tetragonal YCu2Ga2 in P4/nmm, tetragonal, (100) slab, t_film = 8.1 Å by r²SCAN => surface energy 1.4 J/m2
tetragonal Al3AsSb2 in I-4m2, tetragonal, (100) slab, t_film = 4.3 Å by PET-OMAD-S (machine-learned potential) => surface energy 0.6 J/m2
monoclinic Mg5In2Sn2 in C2/m, monoclinic, (001) slab, t_film = 12.4 Å by HSE (remark: doubtful: it includes the strain energy of another functional's geometry) => surface energy 0.6 J/m2
tetragonal SrPtZn in P4/nmm, tetragonal, (100) slab, t_film = 4.3 Å by rev-vdW-DF2 (remark: doubtful: it includes the strain energy of another functional's geometry) => surface energy 0.9 J/m2
Ca6AuSb2 in P-62m, (10-10) surface, 21.3 Å film by PET-OMat-S (machine-learned potential) => surface energy 0.4 J/m2
monoclinic Cs2CaCd2S4 in C2/m, monoclinic, (010) slab, t_film = 6.3 Å by MS1 (remark: doubtful: it includes the strain energy of another functional's geometry) => surface energy 0.5 J/m2
tetragonal ordered In0.2Ga0.8As in I-4m2, tetragonal, (100) slab, t_film = 6.1 Å by HSE => surface energy 0.7 J/m2
tetragonal PtNi3 in I4/mmm, tetragonal, (100) slab, t_film = 9.0 Å by GGA-PBEsol => surface energy 2.5 J/m2
rhombohedral Li4BaBi2 in R-3m, rhombohedral, (10-10) slab, t_film = 7.0 Å by PET-OMat-S (machine-learned potential) (remark: doubtful: the cells may differ in a second way, such as a distortion that only some of them made, so their differences needn't come from the stated change) => surface energy 0.6 J/m2
YPt5Al2 in I4/mmm, (100) surface, 10.2 Å film by HISS (remark: doubtful: it includes the strain energy of another functional's geometry) => surface energy 1.9 J/m2
rhombohedral Y5CN4 in R-3m, rhombohedral, (11-20) slab, t_film = 6.9 Å by GGA-PBEsol => surface energy 2.1 J/m2
rhombohedral InGa4P4As in R3m, rhombohedral, (11-20) slab, t_film = 5.9 Å by r²SCAN => surface energy 0.8 J/m2
tetragonal MgSc2Au2 in P4/mbm, tetragonal, (100) slab, t_film = 11.5 Å by BLYP (remark: doubtful: it includes the strain energy of another functional's geometry) => surface energy 1.3 J/m2
tetragonal Au2AgIn in I-4m2, tetragonal, (100) slab, t_film = 8.2 Å by r²SCAN => surface energy 0.9 J/m2
hexagonal Y3PdAl3Si2 in P-62m, hexagonal, (10-10) slab, t_film = 11.8 Å by PET-OMat-S (machine-learned potential) => surface energy 1.2 J/m2
tetragonal Y3Rh2In in P4/mmm, tetragonal, (110) slab, t_film = 9.5 Å by vdW-DF2 (remark: doubtful: it includes the strain energy of another functional's geometry) => surface energy 0.8 J/m2
orthorhombic SrPb2F6 in Immm, orthorhombic, (001) slab, t_film = 6.2 Å by r²SCAN+rVV10+SOC => surface energy 0.4 J/m2
orthorhombic AgCuIn2Bi2 in F222, orthorhombic, (110) slab, t_film = 4.8 Å by PET-MAD-S 1.6 (machine-learned potential) => surface energy 0.4 J/m2
tetragonal Hf4MoPd3 in P4/mmm, tetragonal, (110) slab, t_film = 4.6 Å by HSE (remark: doubtful: it includes the strain energy of another functional's geometry) => surface energy 1.8 J/m2
orthorhombic LiO3 in Imm2, orthorhombic, (100) slab, t_film = 6.8 Å by GGA-PBEsol => surface energy 0.3 J/m2
monoclinic ordered Ta0.5Nb0.5P in Pc, monoclinic, (010) slab, t_film = 9.4 Å by GGA-PBEsol => surface energy 2.6 J/m2
rhombohedral ordered Ba0.5Sr0.5F in R-3m, rhombohedral, (11-20) slab, t_film = 8.8 Å by r²SCAN+SOC => surface energy 0.4 J/m2
hexagonal Ti3In3Al2 in P-62m, hexagonal, (10-10) slab, t_film = 19.2 Å by r²SCAN => surface energy 1.4 J/m2
orthorhombic SrPdNiGa5 in Imm2, orthorhombic, (010) slab, t_film = 7.1 Å by HSE (remark: doubtful: it includes the strain energy of another functional's geometry) => surface energy 1.1 J/m2
rhombohedral ordered Zr0.5Ti0.5C in R-3m, rhombohedral, (11-20) slab, t_film = 9.5 Å by HSE (remark: doubtful: it includes the strain energy of another functional's geometry) => surface energy 3.5 J/m2
orthorhombic LaAuZn2Si in Imm2, orthorhombic, (010) slab, t_film = 12.7 Å by r²SCAN+SOC (remark: doubtful: it includes the strain energy of another functional's geometry) => surface energy 1.2 J/m2
W2NiP3 in C2/m, (100) surface, 6.1 Å film by rev-vdW-DF2 (remark: doubtful: it includes the strain energy of another functional's geometry) => surface energy 2.6 J/m2
monoclinic In2MnZr2S6 in C2/m, monoclinic, (010) slab, t_film = 10.9 Å by HISS (remark: not the ground state; doubtful: it includes the strain energy of another functional's geometry) => surface energy 0.8 J/m2
Cu2Sn3 in R-3c, (0001) surface, 10.5 Å film by LDA (remark: doubtful: it includes the strain energy of another functional's geometry) => surface energy 1.1 J/m2
hexagonal Hf3PtAl3Ge2 in P-62m, hexagonal, (10-10) slab, t_film = 5.9 Å by GGA-PBEsol => surface energy 1.5 J/m2
Rh5Cu in C2/m, (010) surface, 7.5 Å film by BLYP (remark: doubtful: it includes the strain energy of another functional's geometry) => surface energy 1.5 J/m2
Ba2SnBi2 in Immm, (001) surface, 15.3 Å film by SevenNet-0 (machine-learned potential) => surface energy 0.4 J/m2